DFT results

Fm3̄m CoSi₂(110) on Fm3̄m CsF(110); r2SCAN+rVV10 (remark: this method failed a lab check: work of separation); interface separation energy 0.428 J/m^2
Fm-3m Al(111) on Pm-3m ScRh3(111); r2SCAN+rVV10; interface separation energy 4.61 J/m^2; closest atomic contact across the interface 2.48 Å; contact potential difference Φ(Al) − Φ(ScRh₃) -0.286 eV
Fd3̄m TiW(110) [bcc (110)] on I4mm BaSrTi₂O₆(100) [perovskite (110)]; r2SCAN+rVV10 (remark: this method failed a lab check: work of separation); interface separation energy 2.37 J/m^2
P63mc AlN(0001)A on P63/mmc GaS(0001); r2SCAN+rVV10; interface separation energy 0.994 J/m^2; closest atomic contact across the interface 1.94 Å; interface dipole potential step ΔV -0.325 eV
P3̄m1 HfS₂(0001) on P6̄2m CaAgAs(0001); r2SCAN+rVV10; interface separation energy 0.743 J/m^2; closest atomic contact across the interface 2.79 Å; interface dipole potential step ΔV 2.67 eV
Fm3̄m Al(110) on R3̄m RbNdSe₂(101̄4); r2SCAN+rVV10 (remark: this method failed a lab check: work of separation); interface separation energy 0.564 J/m^2
I4̄3d Sc₄C₃(100) on Fm3̄m MgS(100); r2SCAN+rVV10; interface separation energy 0.836 J/m^2; closest atomic contact across the interface 2.52 Å; interface dipole potential step ΔV -0.0498 eV
I4/mmm Y2BiO2(101) on Pnma Ca2Ge(001), fit 2; r2SCAN+rVV10 (remark: this method failed a lab check: work of separation); interface separation energy 1.01 J/m^2
F4̄3m GaP(110) on Pa3̄ RuTe₂(110); r2SCAN+rVV10; interface separation energy 1.14 J/m^2; closest atomic contact across the interface 2.46 Å; interface dipole potential step ΔV 0.517 eV
R3c LiTaO₃(112̄0) on P6₃/mmc LiO(112̄0); r2SCAN+rVV10; interface separation energy 1.93 J/m^2; closest atomic contact across the interface 1.87 Å; interface dipole potential step ΔV 1.53 eV
Pm3̄m TaIr₃(111) on R3̄m Sb(0001), coincidence cell 2; r2SCAN+rVV10; interface separation energy 2.05 J/m^2; closest atomic contact across the interface 2.54 Å; contact potential difference Φ(TaIr₃) − Φ(Sb) 1.01 eV
Fm-3m LiH(100) on P-4m2 AlInAs2(112) [zincblende (110)]; r2SCAN+rVV10; interface separation energy 0.554 J/m^2; closest atomic contact across the interface 1.72 Å; interface dipole potential step ΔV -2.05 eV